Relaxed structures from a DFT study of the aqueous equilibrium [Sc(C2HO4)(H2O)5]²⁺ ⇌ [Sc(C2O4)(H2O)5]⁺ + H⁺; ligand, in any protonation state: oxalate

They can include metastable forms and fragments. Learned potentials proposed many of the starting structures.

A dissolved species (2 C, 13 H, 10 O and 1 Sc atoms, charge +2, singlet), relaxed in B3LYP-D4 in a continuum of water:
26
pbc="F F F"
Sc -0.045 0.287 0.257
O -0.151 -1.125 -1.6
C 0.771 -1.93 -1.689
O 0.88 -2.845 -2.608
C 1.91 -1.868 -0.641
O 1.678 -0.968 0.234
O 2.873 -2.621 -0.717
O 0.263 -0.474 2.378
O -1.623 1.174 -1.048
O -1.605 -1.235 0.628
O -1.422 1.47 1.634
O 1.174 1.927 1.123
O 1.086 1.332 -1.402
H 0.123 -2.818 -3.229
H 1.162 -0.785 2.572
H 0.02 0.135 3.093
H -2.549 1.09 -0.768
H -1.606 0.954 -1.994
H -2.311 -1.359 -0.028
H -2.025 -1.274 1.502
H -1.485 2.423 1.455
H -2.339 1.154 1.687
H 2.096 2.022 0.83
H 1.185 2.025 2.089
H 0.997 2.298 -1.452
H 0.943 1.012 -2.307

A dissolved species (2 C, 15 H, 11 O and 1 Sc atoms, charge +2, singlet), relaxed in B3LYP-D4 in a continuum of water:
29
pbc="F F F"
Sc -0.394 -0.198 0.491
O 1.689 1.736 -4.103
C 1.406 1.006 -3.181
O 2.066 -0.101 -2.856
C 0.223 1.278 -2.213
O -0.194 0.268 -1.566
O -0.203 2.436 -2.138
O 0.062 -1.81 1.976
O -0.639 0.711 2.6
O -1.36 1.815 0.266
O 1.445 -1.36 -0.232
O -1.141 -2.085 -0.552
O -2.544 -0.511 0.948
O 1.34 1.161 0.769
H 0.143 -2.72 1.647
H -3.033 0.189 1.41
H -1.341 0.347 3.162
H -1.264 2.422 1.016
H 1.247 1.992 1.261
H -1.907 -1.966 -1.137
H 1.81 -0.997 -1.062
H -0.449 -2.488 -1.101
H -0.455 -1.861 2.795
H 2.229 0.822 0.956
H -1.074 2.295 -0.546
H 2.195 -1.513 0.363
H 2.824 -0.242 -3.457
H 0.158 0.728 3.155
H -2.838 -1.354 1.328

A dissolved species (2 C, 11 H, 9 O and 1 Sc atoms, charge +2, singlet), relaxed in B3LYP-D4 in a continuum of water:
23
pbc="F F F"
Sc 0.192 0.13 -0.327
O -1.803 -0.512 0.04
C -2.27 -0.668 1.217
O -3.392 -1.013 1.566
C -1.2 -0.359 2.291
O -0.09 0.01 1.914
O -1.502 -0.496 3.544
O 1.598 1.503 0.624
O 1.63 0.734 -1.913
O -0.841 1.925 -0.921
O -0.362 -1.099 -2.043
O 1.449 -1.557 0.153
H -2.432 -0.795 3.638
H 1.781 1.499 1.577
H 2.365 1.896 0.177
H 2.516 0.336 -1.899
H 1.346 0.728 -2.843
H -1.739 1.908 -1.291
H -0.388 2.698 -1.296
H 0.287 -1.457 -2.671
H -1.062 -1.764 -1.94
H 2.025 -1.563 0.935
H 1.892 -2.083 -0.533

A dissolved species (2 C, 13 H, 10 O and 1 Sc atoms, charge +2, singlet), relaxed in B3LYP-D4 in a continuum of water:
26
pbc="F F F"
Sc -0.275 0.049 0.229
O 1.451 0.485 -1.257
C 1.836 -0.483 -1.903
O 2.785 -0.461 -2.792
C 1.154 -1.852 -1.659
O 0.23 -1.752 -0.783
O 1.515 -2.85 -2.27
O -1.834 1.058 1.489
O 1.636 -0.243 1.373
O 0.446 2.174 0.532
O -0.639 -1.307 1.983
O -2.257 -0.97 -0.308
O -1.195 1.133 -1.451
H 3.165 0.437 -2.888
H -1.77 1 2.456
H -2.069 1.979 1.289
H 2.395 0.315 1.137
H 1.592 -0.237 2.343
H 0.37 2.544 1.427
H 1.353 2.362 0.243
H -1.546 -1.623 2.124
H -0.072 -2.093 2.048
H -2.185 -1.923 -0.476
H -2.984 -0.858 0.325
H -0.946 2.055 -1.627
H -2.154 1.061 -1.585

A dissolved species with 12 outer waters (2 C, 35 H, 21 O and 1 Sc atoms, charge +2, singlet), relaxed in B3LYP-D4 in a continuum of water:
59
pbc="F F F"
Sc -0.073 -0.121 0.388
O -2.012 -0.317 1.281
C -2.221 -0.595 2.496
O -3.32 -0.812 3.022
C -0.888 -0.648 3.305
O 0.142 -0.465 2.646
O -0.857 -0.868 4.569
O 1.116 1.556 1.035
O 1 0.182 -1.435
O -1.269 1.362 -0.622
O -0.872 -1.825 -0.672
O 1.576 -1.583 0.587
H -1.774 -1.014 5.049
H 1.728 1.463 1.803
H 1.546 2.149 0.363
H 1.979 0.312 -1.437
H 0.685 0.282 -2.359
H -2.262 1.438 -0.602
H -0.908 1.923 -1.348
H -0.288 -2.263 -1.324
H -1.831 -1.919 -0.939
H 2.469 -1.21 0.804
H 1.691 -2.086 -0.255
O 3.655 0.707 -1.42
H 3.871 0.367 -0.522
H 3.388 1.642 -1.291
O -4.925 -0.732 0.688
H -5.87 -0.899 0.826
H -4.5 -0.79 1.574
O 2.62 0.83 3.177
H 2.85 1.344 3.966
H 1.879 0.247 3.432
O 3.958 -0.398 1.125
H 3.671 0.081 1.937
H 4.716 -0.942 1.386
O 2.201 3.06 -0.932
H 2.45 3.98 -0.761
H 1.451 3.094 -1.574
O 0.001 2.83 -2.592
H 0.219 2.168 -3.283
H -0.413 3.575 -3.053
O 0.667 0.549 -4.119
H 1.485 -0.001 -4.154
H -0.009 0.048 -4.6
O 1.464 -2.779 -1.898
H 1.72 -3.698 -2.072
H 1.976 -2.23 -2.536
O -3.452 -2.065 -1.264
H -3.677 -1.614 -2.092
H -3.999 -1.619 -0.575
O 2.901 -1.004 -3.56
H 3.346 -0.424 -2.904
H 3.598 -1.315 -4.157
O -3.07 -1.267 5.716
H -3.587 -1.105 4.899
H -3.312 -0.553 6.329
O -3.94 1.57 -0.53
H -4.345 0.773 -0.114
H -4.345 1.63 -1.409

A dissolved species with 12 outer waters (2 C, 37 H, 22 O and 1 Sc atoms, charge +2, singlet), relaxed in B3LYP-D4 in a continuum of water:
62
pbc="F F F"
Sc -0.3 -0.916 -0.291
O 1.44 -1.174 -1.753
C 1.63 -2.31 -2.193
O 2.678 -2.684 -2.845
C 0.541 -3.375 -1.915
O -0.368 -2.921 -1.148
O 0.623 -4.497 -2.413
O -1.388 0.675 0.731
O 1.432 -1.774 0.92
O 1.214 0.834 -0.02
O -1.13 -1.972 1.504
O -2.493 -1.407 -0.785
O -0.861 0.268 -2.051
H 3.404 -1.944 -2.836
H -1.39 0.721 1.713
H -1.312 1.605 0.417
H 2.315 -1.434 0.649
H 1.349 -1.564 1.876
H 1.089 1.383 0.793
H 2.152 0.529 -0.01
H -2.035 -1.7 1.794
H -0.576 -1.888 2.31
H -2.752 -2.317 -0.575
H -3.174 -0.826 -0.383
H -0.327 1.077 -2.225
H -1.808 0.554 -2.153
O -3.491 -0.996 2.482
H -4.168 -1.554 2.894
H -3.934 -0.52 1.74
O -1.101 3.353 0.156
H -0.583 3.299 -0.676
H -0.431 3.325 0.87
O -4.412 0.392 0.247
H -5.373 0.323 0.147
H -4.225 1.337 0.503
O -1.502 0.601 3.483
H -1.77 1.341 4.049
H -2.31 0.049 3.356
O 0.567 2.599 -1.975
H 1.06 2.069 -1.305
H 1.228 2.997 -2.56
O 0.618 -1.157 3.493
H 0.75 -1.635 4.325
H -0.05 -0.456 3.675
O -3.824 2.983 0.761
H -3.942 3.271 1.678
H -2.881 3.165 0.553
O 6.924 -2.003 -2.876
H 7.086 -2.387 -3.753
H 7.663 -1.39 -2.737
O 3.664 -0.404 0.027
H 4.027 -0.56 -0.875
H 4.412 -0.134 0.58
O -3.405 1.111 -2.38
H -3.44 2.078 -2.452
H -3.857 0.905 -1.536
O 0.738 2.482 2.128
H 1.477 2.894 2.602
H 0.235 1.996 2.803
O 4.488 -0.906 -2.603
H 5.406 -1.27 -2.744
H 4.404 -0.138 -3.191

A dissolved species with 12 outer waters (2 C, 39 H, 23 O and 1 Sc atoms, charge +2, singlet), relaxed in B3LYP-D4 in a continuum of water:
65
pbc="F F F"
Sc 0.048 -0.038 -0.308
O 3.07 2.09 -4.261
C 2.519 1.25 -3.578
O 2.959 0.019 -3.389
C 1.205 1.54 -2.798
O 0.634 0.524 -2.304
O 0.835 2.718 -2.707
O 0.383 -1.719 1.204
O -0.438 0.761 1.832
O -0.862 1.954 -0.676
O 1.981 -1.281 -0.852
O -0.557 -1.787 -1.659
O -2.123 -0.397 -0.044
O 1.79 1.209 0.233
H 0.231 -2.63 0.846
H -2.679 0.256 0.446
H -1.115 0.251 2.34
H -1.025 2.581 0.074
H 1.663 2.08 0.698
H -1.438 -1.646 -2.086
H 2.407 -0.887 -1.635
H 0.07 -1.941 -2.415
H -0.18 -1.665 1.992
H 2.428 0.716 0.786
H -0.383 2.452 -1.376
H 2.667 -1.319 -0.165
H 3.84 -0.158 -3.879
H 0.319 0.898 2.453
H -2.355 -1.273 0.362
O -3.844 1.019 1.575
H -4.727 0.657 1.399
H -3.479 0.467 2.305
O -3.024 -1.096 -2.622
H -3.706 -1.784 -2.609
H -3.06 -0.686 -1.735
O 1.707 1.249 3.475
H 1.638 1.096 4.429
H 2.283 0.532 3.12
O -3.871 3.733 2.041
H -3.965 2.754 1.949
H -4.133 3.929 2.954
O -2.365 -0.71 3.12
H -2.333 -0.942 4.06
H -2.486 -1.551 2.623
O 5.161 -0.507 -4.635
H 5.634 -1.256 -4.237
H 5.79 0.233 -4.602
O 1.617 3.45 1.726
H 0.667 3.688 1.713
H 1.705 2.868 2.51
O -1.184 3.404 1.591
H -1.074 2.487 1.925
H -2.119 3.65 1.795
O -2.703 -2.721 1.25
H -3.567 -3.132 1.099
H -2.033 -3.345 0.889
O -0.565 -3.923 0.014
H -0.212 -4.783 -0.255
H -0.584 -3.346 -0.787
O 2.913 -0.733 1.991
H 3.631 -1.311 2.289
H 2.12 -1.3 1.887
O 1.032 -2.185 -3.822
H 1.687 -1.464 -3.769
H 1.556 -3 -3.792
